First-principles data

According to r²SCAN, Zn4CdSe5 (P3m1) (remark: signs depend on the cell's orientation) has a piezoelectric strain constant d15 of -3.4 pC/N, a piezoelectric strain constant d22 of 1.4 pC/N, a piezoelectric strain constant d31 of -0.8 pC/N and a piezoelectric strain constant d33 of 0.9 pC/N.